First-principles data

At the SevenNet-l3i5 (machine-learned potential) level, a neutral Cs vacancy in tetragonal Cs2TeCl4Br2 (I4/mmm) (36-atom cell, chemical potentials of the pure elements) shows a ΔE_f of 3.7 eV.
According to HSE06 hybrid DFT, a neutral In vacancy in Ta2Ru3In (P4/mmm) (24-atom cell, from the pure elements) (remark: doubtful: it includes the strain energy of another functional's geometry) has a ΔE_f of 1.0 eV.
At the rev-vdW-DF2 level, a neutral Sb vacancy (next to 2 Sc and 4 Y) in rhombohedral Sc3Y5Sb8 (R-3m) (32-atom cell, chemical potentials of the pure elements) (remark: doubtful: it includes the strain energy of another functional's geometry) shows a ΔE_f of 3.2 eV.
At the DFT (PBEsol) level, a neutral N interstitial in cubic Zr6ScN8 (Fm-3m) (30-atom cell, chemical potentials of the pure elements) shows a ΔE_f of 3.0 eV.
At the OFR2 level, a neutral Ni vacancy in tetragonal NiIrBaAs2 (I-4m2) (25-atom cell, chemical potentials of the pure elements) (remark: doubtful: it includes the strain energy of another functional's geometry) shows a ΔE_f of 0.6 eV.
According to r²SCAN+D3(BJ), a neutral La vacancy (site 3 of 5) in tetragonal InY3La12 (P4/mmm) (32-atom cell, chemical potentials of the pure elements) (remark: doubtful: the cells may differ in a second way, such as a distortion that only some of them made, so their differences needn't come from the stated change) has a ΔE_f of 1.2 eV.
According to DFT (PBEsol), a neutral Sb vacancy in AgSbSe3 (C2/m) (30-atom cell, from the pure elements) has a ΔE_f of 1.9 eV.
At the r²SCAN+rVV10 level, a neutral Ti-on-Ta antisite in trigonal TaTiC (P3m1) (27-atom cell, chemical potentials of the pure elements) (remark: doubtful: it includes the strain energy of another functional's geometry) shows a ΔE_f of 0.0 eV.
According to r²SCAN+SOC, a neutral Ta vacancy (site 2 of 3) in Ta5NbC6 (P-3m1) (48-atom cell, from the pure elements) (remark: doubtful: it includes the strain energy of another functional's geometry) has a ΔE_f of 3.9 eV.
At the DFT (PBEsol) level, a neutral Si vacancy (site 2 of 2) in tetragonal BeMgSi2As4 (I-4) (64-atom cell, chemical potentials of the pure elements) (remark: doubtful) shows a ΔE_f of 3.6 eV.
According to MS0, a neutral Si interstitial in Sr2MgPd4Si3 (P-4m2) (40-atom cell, from the pure elements) (remark: doubtful: it includes the strain energy of another functional's geometry) has a ΔE_f of 1.6 eV.
According to DFT-LDA, a neutral Al-on-Zn antisite in rhombohedral Al2Zn3Te6 (R3) (33-atom cell, chemical potentials of the pure elements) (remark: doubtful: it includes the strain energy of another functional's geometry) has a ΔE_f of 0.9 eV.
At the DFT-LDA level, neutral interstitial O in hexagonal Hf4GePN2 (P-6m2) (32-atom cell, chemical potentials of the pure elements) (remark: doubtful: it includes the strain energy of another functional's geometry) shows a ΔE_f of -3.0 eV.
According to vdW-DF-cx, a neutral Ni vacancy in cubic GaNiRuMg (F-43m) (32-atom cell, chemical potentials of the pure elements) (remark: doubtful: it includes the strain energy of another functional's geometry) has a ΔE_f of 1.2 eV.
According to SOGGA, a neutral Ge vacancy in trigonal Zn2MgSrGe2 (P-3m1) (24-atom cell, chemical potentials of the pure elements) has a ΔE_f of 1.5 eV.
At the AM05 level, a neutral Mn-on-Bi antisite (site 2 of 2) in MnBi2GeS6 (R3) (30-atom cell, from the pure elements) (remark: not the ground state; doubtful: it includes the strain energy of another functional's geometry) shows a ΔE_f of 1.0 eV.
At the DFT-LDA level, a neutral Se-on-S antisite (site 1 of 2) in monoclinic ordered CdS0.25Se0.75 (Pm) (32-atom cell, chemical potentials of the pure elements) (remark: doubtful: it includes the strain energy of another functional's geometry) shows a ΔE_f of 0.2 eV.
According to r²SCAN+SOC, a neutral Ca vacancy in SrCaGa4 (F-43m) (48-atom cell, from the pure elements) (remark: doubtful: it includes the strain energy of another functional's geometry) has a ΔE_f of 1.5 eV.
At the DFT (PBEsol) level, a neutral Pt vacancy (site 4 of 4) in tetragonal AgPt9Ta2 (P4/mmm) (24-atom cell, chemical potentials of the pure elements) shows a ΔE_f of 1.8 eV.
According to DFT (PBEsol), a neutral F vacancy (5-fold site) in Fr2ZnF5 (P4/mmm) (32-atom cell, from the pure elements) has a ΔE_f of 0.4 eV.
According to SevenNet-0 (machine-learned potential), a neutral Pt vacancy (next to 4 Pt and 8 Zn) in Pt3AuZn2 (P4/mmm) (24-atom cell, from the pure elements) has a ΔE_f of 0.9 eV.
According to DFT-LDA, a neutral Pt vacancy in orthorhombic PtKRbTe2 (Imm2) (40-atom cell, chemical potentials of the pure elements) (remark: doubtful: it includes the strain energy of another functional's geometry) has a ΔE_f of 2.1 eV.
At the N12 level, neutral interstitial F in tetragonal NbLa2O5 (I4/m) (32-atom cell, chemical potentials of the pure elements) (remark: doubtful: it includes the strain energy of another functional's geometry) shows a ΔE_f of -1.7 eV.
According to PET-MAD-S 1.6 (machine-learned potential), a neutral H interstitial in Cd6SSe5 (Cmmm) (24-atom cell, from the pure elements) has a ΔE_f of 0.6 eV.
According to r2SCAN meta-GGA, a neutral Pd vacancy (11-fold site) in SrPd6Si4 (P-6m2) (33-atom cell, from the pure elements) has a ΔE_f of 2.0 eV.
At the DFT (PBEsol) level, a neutral Zr vacancy (15-fold site) in monoclinic MnZr10Sb5 (C2) (32-atom cell, chemical potentials of the pure elements) shows a ΔE_f of 2.4 eV.
According to DFT (PBEsol), a neutral Si interstitial in Mg2SiO4 (I-42d) (56-atom cell, from the pure elements) has a ΔE_f of 5.6 eV.
At the r2SCAN meta-GGA level, a neutral Sc vacancy (3-fold site) in hexagonal Sc4P3Te (P6_3/mmc) (48-atom cell, chemical potentials of the pure elements) (remark: doubtful) shows a ΔE_f of 3.8 eV.
At the HSE06 hybrid DFT level, a neutral Pd vacancy in tetragonal AuPdSc2 (P4/mmm) (32-atom cell, chemical potentials of the pure elements) (remark: doubtful: it includes the strain energy of another functional's geometry) shows a ΔE_f of 2.5 eV.
According to optPBE-vdW, a neutral Zn vacancy (site 2 of 3) in orthorhombic Zn4PtBa (Pmma) (24-atom cell, chemical potentials of the pure elements) (remark: doubtful: it includes the strain energy of another functional's geometry) has a ΔE_f of 0.6 eV.
According to r²SCAN+rVV10, a neutral Ti vacancy in tetragonal AlCoTi (I4mm) (27-atom cell, chemical potentials of the pure elements) has a ΔE_f of 2.4 eV.
At the HSE06 hybrid DFT level, a neutral La-on-Hf antisite in LaHfRh2 (P4/mmm) (32-atom cell, from the pure elements) (remark: doubtful: it includes the strain energy of another functional's geometry) shows a ΔE_f of 1.2 eV.